Calculated properties

Formula	Symmetry	Theory	Remark	Energy of mixing ΔE_mix (reference states: SnSi₃Ge₄ and SnPb₃Ge₄, both in space group I4̄2m) [meV/atom]
SnPb₂SiGe₄	I4̄	optB88-vdW	doubtful: it includes the strain energy of another functional's geometry	16.00